Computed values

Q: What does MGGAC give for Co2Ir4MoTa (Pm)?
A: The mean density of states in a window of roughly ±0.4 eV centred on EF is 0.673 states/eV per atom.

Q: What does DFT-PBEsol give for the Bi2NaO6Ru(001) surface (P21/c) (16.0 Å film) (remark: not the ground state)?
A: The surface formation energy is 0.77 J/m2.

Task: estimate the rVV10 result for Cr replacing Ag (Cr(Ag)) in AgCNO (Cmcm) (12.5% Cr) (remark: doubtful: the moment doesn't fit the electron count, so bands are partly filled on this k-mesh).
Answer: net spin magnetic moment per cell 4.306 μ_B and highest spin magnetic moment among all atomic sites 3.283 μ_B

Q: What does DFT-r2SCAN give for Sn replacing Mg (Sn(Mg)) (next to 4 Mg and 12 Zn) in Mg3TiZn8 (P3m1) (1 in 9)?
A: The substitution energy is 0.79 eV.

Task: estimate the DFT-HSE06 result for a neutral As vacancy (V(As)) (site 3 of 6) in ordered Ga0.375Al0.625P0.25As0.75 (R3m) (48-atom cell, from the pure elements) (remark: doubtful: it includes the strain energy of another functional's geometry).
Answer: formation enthalpy 3.91 eV

Task: estimate the vdW-DF2 result for Y substituting for Pt in PtCu3 (Pm-3m) (1 in 8) (remark: doubtful: it includes the strain energy of another functional's geometry).
Answer: substitution energy -0.06 eV

Task: estimate the DFT-r2SCAN result for the (110) surface of PtAuAg2 (Pmm2) (9.2 Å film) (remark: doubtful: the k-mesh, or the interpolation on it, may be too coarse).
Answer: work function Φ 4.92 eV

Task: estimate the HSEsol result for the (11-20) surface of Nb2CuCS2 (P3m1) (8.3 Å film).
Answer: work function Φ 4.66 eV

Task: estimate the DFT-r2SCAN result for HfIr3MoTi3 (C2/c).
Answer: V/N 15.6 Å³ per atom

Task: estimate the DFT-r2SCAN result for a sheet of In4S5Br (middle pair) (remark: doubtful: the reference from which the result counts may be unsound).
Answer: pairwise interaction energy ΔE_int (positive = repulsive) -0.105 eV

Task: estimate the SG4 result for a (100)-oriented film of Sc5Se4Si (about 9 Å thick ({310} on the underlying cubic axes)).
Answer: mean density of states in a window of roughly ±0.2 eV centred on EF 0.494 states/eV per atom

Q: What does PET-OMat-S (machine-learned potential) give for InIr2Nb2 (P4/mbm)?
A: The lowest Γ-point phonon frequency excluding acoustic modes (imaginary reported as negative) is 41.08 cm⁻¹.

Task: estimate the DFT-HSE06 result for the (100) surface of LiInS2 (Pna21) (6.9 Å film).
Answer: VBM depth below vacuum 6.66 eV

Task: estimate the HISS result for Ag2S (P212121).
Answer: calculated bandgap 0.39 eV
Experimentally, Ag2S (P21/c) has a band gap of 1.0 eV (300 K).

Task: estimate the DFT-r2SCAN result for neutral Hf on the Ti site (Hf(Ti)) (14-fold site) in HfNTi4 (P-1) (36-atom cell).
Answer: mean density of states in a window of roughly ±0.4 eV centred on EF 0.815 states/eV per atom

Q: What does DFT-PBEsol give for Al replacing Si (Al(Si)) (next to 3 Co and 1 Ni) in CoNiSi3Ta (R3m) (1 in 12)?
A: The substitution energy is 0.65 eV.

Task: estimate the DFT (LDA) result for ordered KInI2.5Br0.5 (P1) (remark: doubtful).
Answer: effective mass of electrons 0.45 m₀

Task: estimate the DFT-PBEsol result for a neutral La vacancy (V(La)) (next to 5 Ga and 2 Sn) in Ga3La4Sn (Pmm2) (32-atom cell).
Answer: mean density of states in a window of roughly ±0.4 eV centred on EF 1.003 states/eV per atom

Q: What does r2SCAN+D3(BJ)-ATM give for Bi replacing Ca (Bi(Ca)) in As2Ca2Sr (P-3m1) (1 in 12)?
A: The substitution energy is 2.76 eV.

Task: estimate the DFT-PBEsol result for Fe6Ni5Pd (Cmmm).
Answer: mean density of states in a window of roughly ±0.4 eV centred on EF 0.820 states/eV per atom, spin polarization near the Fermi level -29.04 % and highest spin magnetic moment among all atomic sites 2.692 μ_B

Task: estimate the r2SCAN+D3(BJ) result for the ordered InP0.25As0.75(11-20) surface (R-3m) (9.9 Å film).
Answer: surface formation energy 0.82 J/m2

Q: What does DFT-r2SCAN give for the Al2HfTi2(100) surface (P4/mbm) (14.7 Å film)?
A: The work function Φ is 3.93 eV.

Q: What does WC give for Rh substituting for Pb in galena (PbS) (Fm-3m) (1 in 16) (remark: doubtful: it includes the strain energy of another functional's geometry)?
A: The substitution energy is 2.44 eV.

Q: What does DFT-r2SCAN give for a neutral O interstitial defect (O(i)) in Au2Pd5Sb (C2/m) (32-atom cell)?
A: The maximum change in position of a host atom is 0.616 Å.

Q: What does DFT-PBEsol give for a neutral Se vacancy (next to 1 Ta and 2 W) in TaW2S4Se2 (Cm) (27-atom cell, from the pure elements) (remark: doubtful: it includes the strain energy of another functional's geometry)?
A: The formation enthalpy is 2.91 eV.

Task: estimate the PET-OMat-S (machine-learned potential) result for W replacing vanadium (W(V)) in GaHfV (Imma) (1 in 12).
Answer: substitution energy 0.21 eV

Q: What does DFT-r2SCAN give for a (0001) film of MgAg3Zn3 (about 9 Å thick (on the ordered crystal's own axes))?
A: The work function Φ is 4.48 eV.

Q: What does DFT-HSE06 give for the Ag2Cu7(11-20) surface (R-3) (6.8 Å film) (remark: doubtful: the k-mesh, or the interpolation on it, may be too coarse)?
A: The work function Φ is 4.27 eV.

Task: estimate the DD-r2SCANH result for a neutral O vacancy (V(O)) in AlFeLa2O6 (R-3) (40-atom cell) (remark: not the ground state; doubtful: the k-mesh, or the interpolation on it, may be too coarse).
Answer: calculated gap between the highest occupied and lowest unoccupied levels 0.445 eV

Task: estimate the r2SCAN+D3(BJ) result for Y replacing Zr (Y(Zr)) in S3Zr (P21/m) (1 in 8).
Answer: a-axis length 5.163 Å, lattice constant b 3.655 Å, c-axis lattice parameter 9.058 Å, average bond length at the dopant site (8 nearest neighbors) 2.777 Å and relative change in volume per atom 1.817 %

Q: What does HSEsol give for the Al2AuCa(001) surface (Cmcm) (14.0 Å film)?
A: The work function Φ is 4.17 eV.

Q: What does TM give for neutral interstitial P (P(i)) in P3Ti5 (P63/mcm) (32-atom cell, P-rich) (remark: doubtful: it includes the strain energy of another functional's geometry)?
A: The formation enthalpy is -1.71 eV.